GaBNSb [Pmm2, orthorhombic], fixed AlBNSb cell | rev-vdW-DF2 | mean density of states in a window of roughly ±0.2 eV centred on E_F: 0.270 states/eV per atom
ordered In₀.₅Ga₀.₅ [Pm3̄m, cubic] | RPBE | mean density of states in a window of roughly ±0.2 eV centred on E_F: 0.439 states/eV per atom | mean magnitude of the group velocity on the Fermi surface: 13.46 10⁵ m/s
FeCuB₈ [C2/m, monoclinic] | PBEsol | mean density of states in a window of roughly ±0.2 eV centred on E_F: 0.214 states/eV per atom
SnMoSe4, sheet, +2.4% uniaxial strain in its plane, at right angles to a shortest lattice vector | LDA | mean density of states in a window of roughly ±0.2 eV centred on E_F: 0.326 states/eV per atom | uniaxial stress (tension positive): 1.488 N/m